Within PBEsol ΔSCF on r²SCAN+rVV10 geometries, a surface Ti atom (bonded to 5 O, and to O of the adsorbate; 0.7 Å below the adsorbate-free surface's top heavy atom) beside intact adsorbed acetone on clean anatase TiO2(101) (areal coverage of 0.86 per square nanometer) (remark: less sure for a transition metal in a compound) is found to have a Ti 2p3/2 core-level shift with respect to the substrate line of 0.06 eV.
A surface Ti atom (bonded to 5 N, and to Cl of the adsorbate; level with the adsorbate-free surface's top heavy atom; one of 3 alike) beside reacted GaCl3 (split into ClGa (on Ti) and 2 × Cl (on Ti)) on bare (100) face of TiN (areal coverage of 0.86 per square nanometer) was studied in RPBE ΔSCF on r²SCAN+rVV10 geometries (remark: its lab check passed, but had no case like this; other products may be lower), where its Ti 2p3/2 core-level shift with respect to the substrate line equals 0.33 eV.